Simulation summary

With HSE06 on r2SCAN+rVV10 geometries, we obtain for wurtzite GaN with Sc on 50% of the cation sites ((0001) film at -1% biaxial strain, one quasi-random Ga24Sc24N48 cell, uniform polarization reversal through the layered hexagonal structure) a theoretical energy gap (at the transition state) of 2.60 eV.

With r2SCAN+rVV10, we obtain for a bilayer of α-In2Se3 (fourfold side up) on α-In2Se3 (fourfold side down) in AbBcA BaCcB stacking (at +1% biaxial strain, sites lettered from the bottom, anions in capitals) (remark: not checked against measurements) a theoretical energy gap of 0.95 eV.

Calculations on a 4-layer MoS₂ homostructure with AbA CaC AbA BaB interlayer registry (registry given bottom first, anions in caps) with HSE06 on r2SCAN+rVV10 geometries (remark: not checked against measurements) yield a theoretical energy gap of 1.53 eV.

With DFT-LDA, we obtain for rutile-structured TiO₂ with Ti-site Sn substitution (1 in 8 f.u.) (fully relaxed, space group C2/m) (remark: not checked against measurements) a theoretical energy gap of 1.87 eV.

With HSE06 on r2SCAN+rVV10 geometries, we obtain for Sc-substituted Pbca ZrO₂ (antipolar orthorhombic), Sc/(all cations) = 6.25%, compensating O vacancy site fraction = 1.56% (lattice-matched to the polar phase's (111) plane under -3% biaxial strain, own minimum-energy orientation, cation disorder from a single Zr₃₀Sc₂O₆₃ SQS) (remark: not checked against measurements) a theoretical energy gap (counting any defect levels) of 4.83 eV.

With DFT-LDA, we obtain for 5-layer WS₂ with AbA BcB AbA CaC AcA stacking (registry given bottom first, anions in caps) (remark: not checked against measurements) a theoretical energy gap of 0.90 eV.

Calculations on a 180° domain wall on the (100) plane of Pca2_1 Hf₀.₇₅Ce₀.₂₅O₂ (with the tetragonal pattern kept and the polar layers shifted by half a cell, cations ordered with one Ce in each 12-atom cell) with HSE06 on r2SCAN+rVV10 geometries (remark: not checked against measurements) yield a theoretical energy gap (of a single domain, on the supercell's k-mesh) of 3.81 eV, a theoretical energy gap (with the walls, on the supercell's k-mesh) of 3.77 eV, a VBM position relative to the single-domain VBM of -0.01 eV and a CBM relative to the single-domain CBM of -0.06 eV.

Calculations on the perovskite compound SrTiO₃ ((001) film, -2% epitaxial strain, I4cm structure) with DD-PBE0 on r2SCAN+rVV10 geometries (remark: not checked against measurements) yield a theoretical energy gap of 3.66 eV.

Calculations on ZrO₂:Al (6.25 cat%) in the monoclinic P21/c phase with compensating V_O on 1.56% of sites (lattice-matched to the polar phase's (001) plane under -1% biaxial strain, own minimum-energy orientation, cation disorder from a single Zr₃₀Al₂O₆₃ SQS) with HSE06 on r2SCAN+rVV10 geometries (remark: not checked against measurements) yield a theoretical energy gap (counting any defect levels) of 5.21 eV.

Calculations on polar orthorhombic (Pca21) ZrO2 with Y on 12.5% of the cation sites and F on 6.25% of the anion sites (stress-free, one quasi-random Zr28Y4O60F4 cell) with GGA-PBEsol (remark: not checked against measurements) yield a theoretical energy gap (counting any defect levels) of 3.87 eV.

Calculations on yttrium-doped wurtzite GaN (8.33% of cation sites) ((0001) film, biaxial strain ε = -1%, one quasi-random cation arrangement in a Ga₄₄Y₄N₄₈ cell) with GGA-PBEsol (remark: the same calculation in HSE06 missed its lab check) yield a theoretical energy gap (counting any defect levels) of 1.97 eV.

Calculations on rocksalt-phase Ga₀.₇₅Sc₀.₂₅N, O on 12.5% of anion sites, compensating cation vacancies on 4.17% of cation sites (zero stress, one Ga₃₄Sc₁₂N₄₂O₆ special quasirandom structure (SQS)) with r2SCAN+rVV10 (remark: the same calculation in HSE06 missed its lab check) yield a theoretical energy gap (counting any defect levels) of 2.06 eV.